formula; symmetry; case; functional; remark; result
hydroxylated m-HfO2(-111) termination (per nm²: 2.3 terminal OH, 2.3 μ-OH, 2.3 H2O); -; "N atom (in C8H26N4Zr; bonded to 2 C and Zr; one of 2 alike) of reacted Zr(NMe2)4 (turned into C8H26N4Zr (with H2 from the slab, on O)), coverage 0.76 × 10¹⁴ cm⁻²"; r2SCAN on r2SCAN+rVV10 geometries; other products may be lower; "Bader charge of N (ground state) -1.29 e; Bader charge of N (with the core hole, counting its charge) -1.21 e; adsorbate's gain of Bader electrons with the core hole (which overstates the charge transfer) 0.14"
cubic BAs; #216; under (110)[001] shear, all other stress components relaxed; r2SCAN; this method missed its lab check; "ideal shear strength (first peak of the true stress) 30.0 GPa; ratio of the ideal strength to the shear modulus 0.191"
planar-constrained hexagonal h-Al0.67Sc0.33N with 8.33% of the cations replaced by Ca and 8.33% by Si; -; stress-free, Al24Sc16Si4Ca4N48 SQS supercell, one configuration; HSE06 on r2SCAN+rVV10 geometries; this method missed its lab check; calculated band gap (counting any defect levels) 2.6 eV
monoclinic ZrO2; #14; Zr-site Sr (SrZr), charge -1, spin 1/2, about C1 symmetry, nucleus: Zr with 7 O at 2.05 to 2.26 Å, 6.83 Å from the atom with the most spin; HSE06; "this charge is never the stable one; the isotropic part is numerically unsure by about 3 MHz; the isotropic part lacks core polarization"; isotropic ⁹¹Zr hyperfine coupling a -1.60 MHz
zircon (ZrSiO4); -; Al–Al defect pair (AlSi–AlSi), charge -1, spin 1/2, about Cs symmetry, nucleus: Zr with 8 O at 2.11 to 2.34 Å, 2.34 Å from the atom with the most spin; r2SCAN on HSE06 geometries; "this charge is never the stable one; the isotropic part lacks core polarization; in a test radical the isotropic part was over 25% off the all-electron value"; axial ⁹¹Zr hyperfine coupling b (A∥ = a + 2b) 0.39 MHz
TiSi2(C54)(001), rearranged from the bare surface, at 7.7 adsorbed O per nm²; -; removal of one surface atom as TiO2(g), simulation cell with a 1.57 nm² cross-section parallel to the surface; RPBE//r2SCAN+rVV10; "not checked against measurements; a rebuilt layer, which a real surface needn't reach; an upper bound"; removal energy (at the easiest site found, with any ligands taken from the surface) 5.21 eV
aqueous conversion of [B(C6H5O7)(OH)]⁻ (tetrahedral, singlet, ligand bound by 1 alcohol O and 2 carboxyl O, protonated at carboxyl O) to [B(C6H6O7)(OH)2]⁻ (tetrahedral, singlet, ligand bound by 1 alcohol O and 1 carboxyl O, protonated at carboxyl O ×2); -; "balanced by liquid water; ligand, in any protonation state: citrate"; r2SCAN-D4/SMD//B3LYP-D4 with no outer waters; not checked against measurements; standard Gibbs energy change at 25 °C 23.1 kJ/mol
F-terminated Si(100)-(2×1) (one F per dimer atom); -; F atom (bonded to Si of the surface) of reacted hexafluorobutadiene (split into C4F5 (on Si) and F (on Si)), coverage 0.85 × 10¹⁴ cm⁻²; r2SCAN on r2SCAN+rVV10 geometries; other products may be lower; "Bader charge of F (ground state) -0.85 e; Bader charge of F (with the core hole, counting its charge) -0.05 e; adsorbate's gain of Bader electrons with the core hole (which overstates the charge transfer) 0.18"
reaction CO* → C* + O* on Mo(110) precovered with 2.3 acac per nm²; -; 1.75 nm² cell, acac: acetylacetonate; optB88-vdW//rev-vdW-DF2; "the same calculation in rev-vdW-DF2 missed its lab check on clean surfaces' barriers; the layer has a lower arrangement that the search missed"; "activation barrier from the adsorbed reactant 0.70 eV; reverse activation barrier from the separately adsorbed products 2.45 eV"
tetragonal Nb4N3; #139; vacancy-mediated migration of Bi, replacing niobium, with a niobium-site vacancy as its partner; r2SCAN; -; "Bader charge of Bi (in the lowest state) -0.19 e; magnetic moment of Bi (in the lowest state) 0 μB; relaxation volume (in the lowest state) 2.7 Å³; shortest Bi-Nb distance (in the lowest state) 2.77 Å; shortest Bi-N distance (in the lowest state) 2.87 Å"
amorphous InGaZnO_x (In/Ga/Zn molar ratio 2/1/2); -; Zn atom (bonded to 4 O at 1.93 to 2.18 Å), quenched, defect-free, sample ID 5; r2SCAN with semicore states; "such values missed their lab check; a learned potential made the glass"; quadrupole coupling C_Q of ⁶⁷Zn -20.3 MHz
GaN (wurtzite), In content 8.33% of cation sites; -; (0001) film, -3% biaxial strain, one Ga44In4N48 SQS; r2SCAN+rVV10; -; mean in-plane stress (positive if tensile) -14.4 GPa
reaction CN* → C* + N* on Ru/Si-terminated CsCl-type RuSi(110) precovered with 14.4 Si per nm²; -; 0.97 nm² of surface per periodic cell; harmonic transition-state theory on optB88-vdW//rev-vdW-DF2; "the same calculation in rev-vdW-DF2 missed its lab check on clean surfaces' barriers; the surface itself rearranges; an adsorbed state may be short-lived; only an estimate, as no saddle converged"; "log10 of the forward rate constant in s⁻¹ (200 °C) -3.5; log10 of the forward rate constant in s⁻¹ (300 °C) -0.9; log10 of the forward rate constant in s⁻¹ (400 °C) 0.8"
Sc-V co-doped Pbcn HfO2 (6.25 cat.% Sc, 6.25 cat.% V); -; stress-free, Hf28Sc2V2O64 SQS supercell, one configuration; r2SCAN+rVV10; not checked against measurements; "shortest edge of the pseudocubic cell 4.876 Å; middle edge of the pseudocubic cell 5.169 Å; longest edge of the pseudocubic cell 5.693 Å"
hexagonal TaB2; #191; vacancy-mediated migration of Mo, replacing tantalum, with a tantalum-site vacancy as its partner; PBEsol on r2SCAN geometries; not checked against measurements; solute-vacancy binding energy (positive if they attract) 0.07 eV
the reaction 5 TiCl4(g) + 3 SiCl4(g) + 16 H2(g) → Ti5Si3(s) + 32 HCl(g); -; -; rev-vdW-DF2; this method missed its lab check, putting depositions too far uphill; "electronic reaction energy 26.65 eV; reaction free energy with each gas at 1 bar (200 °C) 20.83 eV; reaction free energy with each gas at 1 bar (300 °C) 19.60 eV; reaction free energy with each gas at 1 bar (400 °C) 18.38 eV"